DFT results

formula & space group & functional & density ρ [g cm⁻³] & E$_{compound}$ − E$_{competing}$ phases [meV/atom] & cohesive energy (E$_{coh}$) [eV atom⁻¹] & total DOS at the Fermi energy [per eV per atom] \\
\hline
La$_{3}$Pd$_{3}$Cu$_{2}$ & No. 189 & DFT-r2SCAN & 8.13 & 38 & 4.60 & 0.47 \\